formula	symmetry	system	functional	remark	result
pair of neutral Rb atoms in vacuum	-	lowest electronic state found, relative to the separated-atom limit	scalar-relativistic LDA	not checked against measurements	interatomic potential at 0.3 Å 8688.3 eV; interatomic potential at 0.35 Å 5856.0 eV; interatomic potential at 0.4 Å 4057.0 eV; interatomic potential at 0.45 Å 2933.3 eV; interatomic potential at 0.5 Å 2186.1 eV; interatomic potential at 0.6 Å 1175.7 eV
reaction Ta(Cp)* → Ta* + (Cp)* on N-terminated ε-TaN(10-11)	-	-	harmonic transition-state theory on optB88-vdW//rev-vdW-DF2	the same calculation in rev-vdW-DF2 missed its lab check on barriers; the saddle has no imaginary mode on a rigid slab	lg(k_fwd/s⁻¹) at 200 °C -19.4; lg(k_fwd/s⁻¹) at 300 °C -13.9; lg(k_fwd/s⁻¹) at 400 °C -10.1; log10 of the backward rate constant in site⁻¹ s⁻¹ at 300 °C and unit coverages -1.9
CaNiGa2	Cmcm	r2SCAN structure, axes a < c < b	PBEsol + Boltzmann transport with a constant mean free path	the same calculation in r2SCAN missed its lab check	apparent carrier conc. n_Hall at 295 K (from magnitude of avg. R_H) 11.5 ×10²² cm⁻³; Hall mobility per nanometre of carrier mean free path (T = 295 K) 0.433 cm²/(V s)
bare Mo(110)	-	ordered monolayer of the phosphonic acid C18H39O3P (R-PO(OH)2 → RPO3H* + ½ H2, R = octadecyl), 3.58 molecules per nm², 1 per cell	BEEF-vdW on rev-vdW-DF2 geometries	this kind of calculation missed its lab check; such changes were mostly too negative	ΔWF upon coating -1.73 eV
NCCN* dissociation to 2 CN* on Ru(0001)	-	-	harmonic transition-state theory on optB88-vdW//rev-vdW-DF2	the same calculation in rev-vdW-DF2 missed its lab check on barriers	lg(k_fwd/s⁻¹) at 200 °C 7.4; lg(k_fwd/s⁻¹) at 300 °C 8.3; lg(k_fwd/s⁻¹) at 400 °C 9.0; log10 of the backward rate constant in site⁻¹ s⁻¹ at 300 °C and unit coverages -1.6
α-quartz SiO2	P3221	Ga on Si's site, net spin 1 μB at charge 0 and 0 μB at charge -1	DFT (r2SCAN)	this method missed its lab check	(0/-) defect level above the top of the valence band 0.81 eV; (0/-) defect level below the bottom of the conduction band 5.80 eV
Sc–Rb pair (neutral atoms, isolated)	-	lowest electronic state found, relative to the separated-atom limit	scalar-relativistic PBE0	not checked against measurements	interatomic potential at 1.2 Å 64.37 eV; interatomic potential at 1.3 Å 44.79 eV; interatomic potential at 1.4 Å 31.42 eV; interatomic potential at 1.5 Å 22.12 eV; interatomic potential at 1.6 Å 15.57 eV; interatomic potential at 1.8 Å 7.740 eV
amorphous InGaZnO4 of low density (4.75 g/cm³)	-	metal atom (of those within 4 Å) whose 1s level changes most at an O vacancy (charge +2)	LAK ΔSCF on r2SCAN geometries	not checked against measurements; a learned potential made the glass; some sites aren't minima in HSE06; some sites include a lasting rearrangement of the glass	1σ spread of the In 3d core-level binding-energy shift over 12 sites where that atom is In 0.31 eV
dissociative electron ionisation of an isolated TeHCl molecule into TeH⁺, atomic chlorine and 2 outgoing electrons	-	-	CCSD(T)//ωB97X-D3(BJ)	not checked against measurements	thermochemical threshold E_th(0 K) 11.44 eV
IrH(PF3)3(ads) on IrAl(110) with Al/Ir termination	-	-	RPBE//rev-vdW-DF2	the same calculation in rev-vdW-DF2 missed its lab check	formation energy taking Ir(s), HF(g), PH3(g) and H2(g) as the reference states -5.20 eV
Ga adatom on a freestanding GaSe monolayer	-	-	hybrid DFT (HSE06)	not checked against measurements	formation energy for q = 0 with μ_Ga = E(bulk Ga) 2.06 eV; neutral defect formation energy (Ga-rich) 2.06 eV; neutral defect formation energy (Se-rich) 3.48 eV
α-aluminium oxide	-	O_i–O_i center, most stable configuration of each charge state	DD-r2SCAN	the supercell may bias an open shell's anisotropy; not checked against measurements	dΔE_f/dε for (001) in-plane biaxial strain (positive in tension), q = +2, ε_F = 0 at the VBM -490 meV/%; strain derivative of the defect formation energy for uniaxial stress along [100] (tensile strain positive), charge state +2, E_F at the VBM, minimum over defect orientations -228 meV/%; strain coefficient of the formation energy (tension positive) for uniaxial loading along [100] with free lateral relaxation, most positive over orientations, charge +2, Fermi level at E_V -125 meV/%
C	Fd-3m	K on C's site, charge +1, 2 unpaired electrons, no free-carrier scattering, 1e20 defects/cm³	r2SCAN + T-matrix and Boltzmann transport	this method missed its lab check on dopants that give free carriers; leaves out scattering by the defect's spin or reorientation	average inverse relaxation time for phonon-defect scattering at 4 THz 1.3 ns⁻¹; average inverse relaxation time for phonon-defect scattering at 6 THz 16 ns⁻¹; average inverse relaxation time for phonon-defect scattering at 8 THz 370 ns⁻¹; average inverse relaxation time for phonon-defect scattering at 12 THz 88 ns⁻¹; average inverse relaxation time for phonon-defect scattering at 16 THz 140 ns⁻¹; average inverse relaxation time for phonon-defect scattering at 24 THz 140 ns⁻¹
amorphous oxide with a metal composition of In:Ga:Zn = 1:2:1	-	Ga atom (bonded to 4 O; 3.34 Å from the defect) at an O vacancy (charge +2; the missing O was bonded to 1 In and 2 Ga; nearest metals In at 1.8 Å, Ga at 2.1 Å, Ga at 2.9 Å, Zn at 3.2 Å and Ga at 3.3 Å)	HSE06 on r2SCAN geometries	such values missed their lab check; a learned potential made the glass	⁷¹Ga C_Q 27.7 MHz
N substituting for one Si atom in the top layer of the Co/Si-terminated CoSi(100) surface	-	N shifts off the site during geometry optimization	r2SCAN+rVV10 on rescaled rev-vdW-DF2 geometries	the same calculation in rev-vdW-DF2 missed its lab check on pure metals; the slab may have a lower magnetic state	segregation energy relative to the equivalent site 4.4 Å below the surface (negative if this site is favored) -1.81 eV
Si0.5Ge0.5(100)-(2×1) with its dimer atoms each bearing one H	-	etch step (*Ge)2(*SiH)GeH + Cl2(g) → (*Ge)2GeHCl + *SiHCl (Cl2 breaking the Ge-Si dimer bond), simulation cell with a 1.22 nm² cross-section parallel to the surface	transition-state theory on rev-vdW-DF2//r2SCAN+rVV10	r2SCAN+rVV10 missed its lab check on barriers; a lower path may exist; one random arrangement of the alloy	log10 of the reaction rate per free site (s⁻¹) from the gas at 1 Torr and 25 °C 3.5; log10 of the reaction rate per free site (s⁻¹) from the gas at 1 Torr and 250 °C 3.3; log10 of the reaction rate per free site (s⁻¹) from the gas at 1 Torr and 600 °C 3.3; log10 k (k in s⁻¹) at 25 °C, starting from the adsorbed state 9.3; log10 k (k in s⁻¹) at 250 °C, starting from the adsorbed state 10.7; log10 k (k in s⁻¹) at 600 °C, starting from the adsorbed state 11.4
transition state of the gas-phase abstraction reaction between SiH2I2 and CH3 to give SiHI2 and CH4	-	S = 1/2 pathway	ωB97X-D3(BJ)	-	imaginary frequency magnitude 763 cm^-1; Hirshfeld charge of the first reactant fragment -0.03 e; net unpaired spin population on the atoms from the first reactant 0.30
D022 niobium trialuminide	-	(001)-oriented D0_22 single crystal, current in the (001) plane at 90° to [100], completely diffuse boundary scattering at the surfaces	r2SCAN + a Boltzmann size-effect model	not checked against measurements; its bulk resistivity comes from a calculation that missed its lab check	square-wire resistivity at 295 K and 5 nm linewidth 175 uOhm cm; square-wire resistivity at 295 K and 10 nm linewidth 103 uOhm cm; square-wire resistivity at 295 K and 20 nm linewidth 65.5 uOhm cm
electron-impact ion-pair formation from gas-phase PdI2 giving PdI⁺ and I⁻	-	-	ωB97M-V//ωB97X-D3(BJ)	not checked against measurements; unsure, as CCSD(T) disagrees; a ground state's spin is unsure	thermochemical threshold E_th(0 K) 7.04 eV
tungsten digermanide	Pnma, orthorhombic	structure optimized with r2SCAN, axes chosen so that c > a > b	r2SCAN+SOC + Boltzmann transport with a constant relaxation time	the same calculation in r2SCAN missed its lab check on Hall coefficients for a constant mean free path; a component's sign depends on the scattering that is assumed	low-field ordinary Hall constant at 295 K for a field applied along the a direction (positive if hole-like) 21.2 ×10⁻¹⁰ m³/C; initial slope dρ_H/dB of the ordinary Hall resistivity for B ∥ b at 295 K (negative if electron-like) -58.7 ×10⁻¹⁰ m³/C; low-field ordinary Hall coeff. (295 K, B ∥ c, n-type negative) -15.4 ×10⁻¹⁰ m³/C; low-field ordinary Hall constant at 295 K, averaged over field directions (positive if hole-like) -17.6 ×10⁻¹⁰ m³/C
Hf0.5Zr0.5O2 + 25 at.% Ge (cation basis), orthorhombic Pbca, antipolar	-	σ = 0, single SQS configuration, Hf12Zr12Ge8O64	HSE06 on r2SCAN+rVV10 geometries	not checked against measurements; the monoclinic phase is strongly distorted	energy relative to the monoclinic phase 150.0 meV per formula unit
scandium monosilicide	Cmcm, orthorhombic	migration of a lattice Si atom into a neighboring V_Si site, 3.99 Å hop along (-1, 0, 0) in fractional coordinates	r2SCAN + a wind-force scattering model	this method missed its lab check; not relaxed in its magnetic state; its sign is often wrong in transition metals	electron-wind coefficient K = Z*_wind ρ for current along the jump (negative for a push along the electron flow) -210 uOhm cm
gas-phase dissociation Nb(O)Me3⁻ → Nb(O)Me2⁻ + CH3	-	-	ωB97M-V//ωB97X-D3(BJ)	not checked against measurements; a ground state's spin is unsure	dissociation energy (T = 0 K) 2.78 eV
first transition state in the aqueous cleavage of the Si-Si bond of Si(BH3⁻)(SiH3)(OH)-SiH3 (a cluster model of silicon with boron) by F⁻	-	3 further explicit waters, etchant at 1 mol/L, direct path with no adduct; at this point: Si-F forms and Si-Si breaks	B3LYP-D4/C-PCM	continuum solvation is poor at so high a charge	Si–Si(leaving group) distance 3.143 angstrom; imaginary frequency magnitude 76 cm^-1; forming Si–F bond distance 1.745 angstrom; angle θ between the incipient bond and the bond to the leaving group (LG) 170 deg